Simulation summary

reaction Ru(dmpd)* → Ru* + dmpd* on Ru(0001), dmpd: 2,4-dimethylpentadienyl
functional: optB88-vdW//rev-vdW-DF2
remark: the same calculation in rev-vdW-DF2 missed its lab check; the barrier may be too low, as DFT didn't follow the whole path
transition-state energy relative to the adsorbed reactant: 0.83 eV

MoF* → Mo* + F* on Mo(321)
functional: RPBE//rev-vdW-DF2
transition-state energy relative to the adsorbed reactant: 0.44 eV